Computed values

| crystal | symmetry | method | result |
|---|---|---|---|
| intermetallic SrAu2In6 | P4/mmm, #123 | r2SCAN | magnitude of CQ(Au) 269 MHz; highest NQR transition frequency for Au 134 MHz |
| intermetallic LaAuZn4 | Cmcm, #63 | r2SCAN | magnitude of CQ(Au) 118 MHz; highest NQR transition frequency for Au 62.9 MHz |
| intermetallic La2Au6Ga3 | R-3c, #167 | r2SCAN | magnitude of CQ(Au) 161 MHz; highest NQR transition frequency for Au 90.2 MHz |
| intermetallic CaIrInSn | Cmc21, #36 | r2SCAN | magnitude of CQ(Ir) 144 MHz; highest NQR transition frequency for Ir 79.0 MHz |
| calcium iridium phosphide CaIr4P3 | P4/mmm, #123 | r2SCAN | magnitude of CQ(Ir) 92.1 MHz; highest NQR transition frequency for Ir 51.2 MHz |
| intermetallic MoPdPt6 | P4/mmm, #123 | r2SCAN | magnitude of CQ(Pd) 11.3 MHz; highest NQR transition frequency for Pd 3.39 MHz |
| intermetallic CoPt6Ga | P4/mmm, #123 | r2SCAN | magnitude of CQ(Ga) 0.437 MHz; highest NQR transition frequency for Ga 0.218 MHz |
| Y3Sc2Mg2 | Cmmm | r2SCAN | magnitude of CQ(Mg) 4.49 MHz; highest NQR transition frequency for Mg 1.24 MHz |
| intermetallic PdAuGa | P-62m, #189 | r2SCAN | magnitude of CQ(Au) 133 MHz; highest NQR transition frequency for Au 69.1 MHz |
| Ca2HgTe4O10Cl2 | P-1 | r2SCAN | magnitude of CQ(Hg) 132 MHz; highest NQR transition frequency for Hg 65.9 MHz |
| nickel gold sulfide NiAuS2 | R-3m, #166 | r2SCAN | magnitude of CQ(Au) 600 MHz; highest NQR transition frequency for Au 300 MHz |
| Ba2OsO5(OH) | Cm, #8 | r2SCAN | magnitude of CQ(Os) 466 MHz; highest NQR transition frequency for Os 258 MHz |
| intermetallic Sc4IrCu3 | P4/mmm, #123 | r2SCAN | magnitude of CQ(Ir) 20.0 MHz; highest NQR transition frequency for Ir 10.0 MHz |
| intermetallic CaHfNbIr2 | I-4m2, #119 | r2SCAN | magnitude of CQ(Hf) 2225 MHz; highest NQR transition frequency for Hf 477 MHz |
| C10H17AuCuN6O | P-1, #2 | r²SCAN+rVV10 | magnitude of CQ(Au) 864 MHz; highest NQR transition frequency for Au 432 MHz |
| intermetallic LaPdAuSn | P-6m2, #187 | r2SCAN | magnitude of CQ(Au) 104 MHz; highest NQR transition frequency for Au 51.9 MHz |